DFT results

Formula & Symmetry & Functional & Calculated lowest direct band-gap energy E$_{dir}$ [eV] \\
\hline
Hf1 S4 Se2 Sn2 & P-3m1, No. 164 & TASK & 2.038 \\